{"compound": "BaPt5", "space_group": "P6/mmm", "system": "(11-21) surface", "method": "DFT (r2SCAN)", "WF [eV]": 4.21}
{"compound": "Al3Ge", "space_group": "Cmcm", "system": "no spin", "method": "DFT (r2SCAN)", "ρ_calc [g cm⁻³]": 3.36, "atomization energy per atom [eV/atom]": 3.58, "DOS at E_F [per eV per atom]": 0.334}
{"compound": "Sn₅Te₆", "space_group": "R-3m", "method": "DFT (r2SCAN)", "ρ_calc [g cm⁻³]": 6.27, "energy above the convex hull of competing phases [meV/atom]": -1, "atomization energy per atom [eV/atom]": 2.97, "DOS at E_F [per eV per atom]": 0.44}
{"compound": "α-TeO2", "space_group": "P41212", "method": "hybrid DFT (HSE06)", "theoretical E_gap [eV]": 4.16, "experiment": "optical gap = 3.75 eV (α)"}
{"compound": "Cs₂Au₂CdP₂", "space_group": "C2/m", "method": "r2SCANh, of the electrons alone, at long wavelengths", "linear birefringence": 0.492, "refractive index": 2.178}
{"compound": "NaSbSe₂", "space_group": "C2/c", "system": "carriers: both", "method": "HSE06 with spin-orbit coupling where it matters, averaged at 300 K, over all directions", "HSE06 mean hole effective mass m_h* [m0]": 0.28}
{"compound": "Tl₃Ni₄InO₁₄", "space_group": "R-3m", "system": "temperature: 900, bands: hse06, carriers: electrons, doping: 19", "method": "perturbation theory (r2SCAN+U)", "ε_inf specified in the AMSET settings": 11.3}
{"compound": "Ba₄PdSb₂(100) surface", "space_group": "I-42d", "method": "DFT (r2SCAN)", "ionisation energy [eV]": 3.07}